Compound & Space group & System & Method & Remark & Result \\
\hline
rocksalt MgO & - & substitutional Pd on the Mg site, charge -1, spin 1/2, about D4h symmetry, nucleus: Mg with 6 O at 1.99 to 2.12 Å, 4.23 Å from the atom with the most spin, mean of 4 alike & PBEsol on HSE06 geometries & - & e²qQ/h for ²⁵Mg -4.86 MHz; N↑ − N↓ in the atom's Voronoi cell 0.006 electrons \\
cubic diamond (C) & - & complex of substitutional Mg and substitutional Sn, charge +2, spin 1, about C3v symmetry, nucleus: Mg with 9 C at 1.82 to 2.05 Å and 1 Sn at 2.25 Å, part of the defect, 3.73 Å from the atom with the most spin & HSE06 hybrid DFT & probably depends on the cell's size & e²qQ/h for ²⁵Mg 5.04 MHz; quadrupolar asymmetry parameter ηQ 0.00; N↑ − N↓ in the atom's Voronoi cell 0.029 electrons; s-projected spin magnetization within the atom's PAW sphere -0.001 electrons; p-orbital spin population in the atom's PAW sphere 0.011 electrons; d-projected spin magnetization within the atom's PAW sphere 0.017 electrons \\
β-Si₃N₄ & #176 & complex of substitutional Ge on the Si site and substitutional Mg on the Si site, charge -1, spin 1/2, about Cs symmetry, nucleus: Mg with 4 N at 1.92 to 2.00 Å, part of the defect, 2.0 Å from the atom with the most spin & DD-PBE0 on HSE06 geometries & - & e²qQ/h for ²⁵Mg 10.0 MHz; N↑ − N↓ in the atom's Voronoi cell -0.001 electrons \\
alpha-Al2O3 & R-3c & Mg on Al's site next to interstitial Cu, charge +1, spin 1/2, about C1 symmetry, nucleus: Mg with 6 O at 1.91 to 2.08 Å and 1 Cu at 2.20 Å, part of the defect, 2.2 Å from the atom with the most spin & HSE06 hybrid DFT & - & e²qQ/h for ²⁵Mg 0.33 MHz; N↑ − N↓ in the atom's Voronoi cell -0.003 electrons; s-projected spin magnetization within the atom's PAW sphere -0.001 electrons; p-orbital spin population in the atom's PAW sphere -0.001 electrons \\
3C-GaP & - & complex of substitutional Mg on the Ga site and a H interstitial, charge -1, spin 1/2, about Cs symmetry, nucleus: Mg with 1 H at 2.13 Å and 4 P at 2.44 to 2.49 Å, part of the defect, 3.92 Å from the atom with the most spin & r2SCAN on HSE06 geometries & this charge is never the stable one & e²qQ/h for ²⁵Mg 6.01 MHz; N↑ − N↓ in the atom's Voronoi cell 0.034 electrons \\
HfZrO4 & Pc & C on O's site next to Mg on Hf's site, polar orthorhombic phase, Hf and Zr in alternate (001) planes, charge +1, spin 1/2, on the O site with 2 Hf and 1 Zr at a mean 2.11 Å, about C1 symmetry, nucleus: Mg with 6 O at 1.95 to 2.31 Å and 1 C at 2.23 Å, part of the defect, 2.23 Å from the atom with the most spin & DD-PBE0 on HSE06 geometries & this charge is never the stable one & e²qQ/h for ²⁵Mg -8.57 MHz; N↑ − N↓ in the atom's Voronoi cell 0.019 electrons \\
β-Ga₂O₃ & #12 & complex of substitutional Al on the Ga site and substitutional Mg on the Ga site, charge +1, spin 1, on the Ga site with 6 O at a mean 2.00 Å and the Ga site with 6 O at a mean 2.00 Å, about C1 symmetry, nucleus: Mg with 6 O at 1.96 to 2.16 Å, part of the defect, 2.14 Å from the atom with the most spin & PBEsol on HSE06 geometries & - & e²qQ/h for ²⁵Mg -7.57 MHz; N↑ − N↓ in the atom's Voronoi cell -0.006 electrons \\
wurtzite GaN & P63mc & Fe on Ga's site next to Mg on Ga's site, charge 0, spin 2, about Cs symmetry, nucleus: Mg with 4 N at 2.02 to 2.14 Å, part of the defect, 3.15 Å from the atom with the most spin & DD-PBE0 on HSE06 geometries & - & e²qQ/h for ²⁵Mg 8.81 MHz; N↑ − N↓ in the atom's Voronoi cell 0.000 electrons \\
bixbyite In₂O₃ & - & complex of substitutional Hf on the In site and substitutional Mg on the In site, charge +1, spin 1/2, on the In site with 6 O at a mean 2.18 Å and the In site with 6 O at a mean 2.19 Å, about C1 symmetry, nucleus: Mg with 6 O at 2.12 to 2.20 Å, part of the defect, 2.18 Å from the atom with the most spin & PBEsol on HSE06 geometries & - & e²qQ/h for ²⁵Mg 5.52 MHz; N↑ − N↓ in the atom's Voronoi cell -0.003 electrons \\
wurtzite AlN & P63mc & Li on Al's site next to Mg on Al's site, charge 0, spin 3/2, about Cs symmetry, nucleus: Mg with 4 N at 2.00 to 2.08 Å, part of the defect, 2.08 Å from the atom with the most spin & PBEsol on HSE06 geometries & - & e²qQ/h for ²⁵Mg 9.63 MHz; N↑ − N↓ in the atom's Voronoi cell 0.013 electrons \\